Simulation summary

Formula, Functional, Remark, Segregation energy referenced to the solute's lowest-energy site in bulk Ir (negative values favor segregation) [eV]
diffusion of thorium atoms along the Σ9 coincidence-site-lattice symmetric tilt boundary (221)[11̄0] in fcc iridium, RPBE, the same calculation in r2SCAN missed its lab check, -3.10